Computed values

Q: What does DFT-r2SCAN give for the Cᵢ-Hᵢ complex in diamond cubic Si [Fd3̄m, no. 227] (in the q = +1 charge state) (remark: such values missed their lab check; one k-point can split like atoms by about 0.3 eV; the frozen core may make Si's shifts 10 to 20% too large)?
A: The Si 2p binding energy shift relative to defect-free bulk in the initial-state approximation (single atom 2.0 Å from the defect centre) is 1.12 eV, the mean initial-state Si 2p binding energy shift of 2 atoms at 2.1 Å from the defect centre, relative to the pristine crystal is 0.71 eV, the mean initial-state Si 2p binding energy shift of 2 atoms at 2.9 Å from the defect centre, relative to the pristine crystal is 0.19 eV, the Si 2p binding energy shift relative to defect-free bulk in the initial-state approximation (single atom 3.0 Å from the defect centre) is 0.34 eV, the Si 2p binding energy shift relative to defect-free bulk in the initial-state approximation (single atom 3.1 Å from the defect centre) is 0.43 eV and the Si 2p binding energy shift relative to defect-free bulk in the initial-state approximation (single atom 3.2 Å from the defect centre) is 0.21 eV.

Task: estimate the DFT-r2SCAN result for the P_Si-Vac_O complex in low quartz (SiO₂) (in the q = -1 charge state) (remark: such values missed their lab check; the frozen core may make Si's shifts 10 to 20% too large).
Answer: Si 2p binding energy shift relative to defect-free bulk in the initial-state approximation (single atom 1.8 Å from the defect centre) -1.06 eV, Si 2p binding energy shift relative to defect-free bulk in the initial-state approximation (single atom 3.1 Å from the defect centre) -0.63 eV, Si 2p binding energy shift relative to defect-free bulk in the initial-state approximation (single atom 3.2 Å from the defect centre) -0.51 eV, Si 2p binding energy shift relative to defect-free bulk in the initial-state approximation (single atom 3.5 Å from the defect centre) -1.18 eV and Si 2p binding energy shift relative to defect-free bulk in the initial-state approximation (single atom 4.4 Å from the defect centre) -1.01 eV

Task: estimate the DFT-r2SCAN result for the P_C-Fᵢ complex in 4H-SiC (4H host, defect of charge 0 at the C site having 4 Si atoms between 1.88 and 1.90 Å away) (remark: such values missed their lab check; the frozen core may make Si's shifts 10 to 20% too large).
Answer: Si 2p binding energy shift relative to defect-free bulk in the initial-state approximation (single atom 4.4 Å from the defect centre) -0.24 eV and Si 2p binding energy shift relative to defect-free bulk in the initial-state approximation (single atom 4.7 Å from the defect centre) -0.20 eV

Task: estimate the DFT-r2SCAN result for B on Si's site next to interstitial H in β-Si3N4 [P63/m] (charge 0) (remark: such values missed their lab check).
Answer: mean initial-state Si 2p binding energy shift of 2 atoms at 2.8 Å from the defect centre, relative to the pristine crystal -0.20 eV, Si 2p binding energy shift relative to defect-free bulk in the initial-state approximation (single atom 3.1 Å from the defect centre) -0.03 eV, N 1s binding energy shift relative to defect-free bulk in the initial-state approximation (single atom 3.2 Å from the defect centre) 0.03 eV, Si 2p binding energy shift relative to defect-free bulk in the initial-state approximation (single atom 3.5 Å from the defect centre) -0.07 eV, Si 2p binding energy shift relative to defect-free bulk in the initial-state approximation (single atom 3.6 Å from the defect centre) 0.11 eV and Si 2p binding energy shift relative to defect-free bulk in the initial-state approximation (single atom 3.7 Å from the defect centre) 0.07 eV

Task: estimate the DFT-r2SCAN result for the B_Ge-P_Si complex in zinc-blende SiGe (ordered alloy, q = 0) (remark: such values missed their lab check; one k-point can split like atoms by about 0.3 eV).
Answer: mean initial-state Si 2p binding energy shift of 3 atoms at 2.7 Å from the defect centre, relative to the pristine crystal -0.02 eV, mean initial-state Ge 2p binding energy shift of 3 atoms at 3.0 Å from the defect centre, relative to the pristine crystal 0.52 eV, mean initial-state Ge 2p binding energy shift of 6 atoms at 4.0 Å from the defect centre, relative to the pristine crystal -0.05 eV, mean initial-state Ge 2p binding energy shift of 2 atoms at 4.8 Å from the defect centre, relative to the pristine crystal -0.03 eV, mean initial-state Si 2p binding energy shift of 3 atoms at 5.0 Å from the defect centre, relative to the pristine crystal 0.12 eV and mean initial-state Si 2p binding energy shift of 2 atoms at 5.6 Å from the defect centre, relative to the pristine crystal -0.11 eV